Computed values

tetragonal Ni2TmSi2 (I4/mmm, #139) by r²SCAN => ΔHf -0.88 eV/atom
tetragonal Au2Co3Ta4 (I4/mmm, #139), (001) slab by RPBE (remark: on (001), next to Au) => final-state energy EFS for H2O dissociation (adjacent fragments, RPBE) 1.17 eV